surface-bound Mo(c-CCHCHCHCH) on Mo (110)
functional: r2SCAN+rVV10//rev-vdW-DF2
remark: the same calculation in rev-vdW-DF2 missed its lab check
formation energy with Mo(s), CH4(g) and H2(g) as reference states: 5.72 eV